{"formula": "cubic Nb2Rh6B", "sg": "Fm-3m, #225", "xc": "r²SCAN", "N(E_F) [per eV per atom]": 0.55}
{"formula": "La2Co2Sn2C", "sg": "C2/m", "xc": "r²SCAN", "N(E_F) [per eV per atom]": 0.57}
{"formula": "tetragonal LaV2Ge2", "sg": "I4/mmm, #139", "xc": "r²SCAN", "N(E_F) [per eV per atom]": 0.60}
{"formula": "tetragonal YCoCuGe2", "sg": "I-4m2, #119", "xc": "r²SCAN", "N(E_F) [per eV per atom]": 0.30}
{"formula": "orthorhombic YNiB4", "sg": "Cmmm, #65", "xc": "r²SCAN", "N(E_F) [per eV per atom]": 0.33}
{"formula": "CsCeSeF2", "sg": "Cmcm", "xc": "r2SCAN+rVV10", "N(E_F) [per eV per atom]": 0.19}
{"formula": "Hf2AuAl3", "sg": "Fmmm", "xc": "r²SCAN", "N(E_F) [per eV per atom]": 0.28}
{"formula": "orthorhombic CaAg6In6", "sg": "Immm, #71", "xc": "r²SCAN", "N(E_F) [per eV per atom]": 0.33}
{"formula": "tetragonal Rh2PtZn4", "sg": "I4/mmm, #139", "xc": "r²SCAN", "N(E_F) [per eV per atom]": 0.17}
{"formula": "ScRhPdBi", "sg": "F-43m", "xc": "r²SCAN", "N(E_F) [per eV per atom]": 0.57}
{"formula": "orthorhombic Mg6Au2Al", "sg": "Immm, #71", "xc": "r²SCAN", "N(E_F) [per eV per atom]": 0.30}
{"formula": "tetragonal AgMnI4", "sg": "I-4, #82", "xc": "r2SCAN+U+rVV10", "N(E_F) [per eV per atom]": 0.68}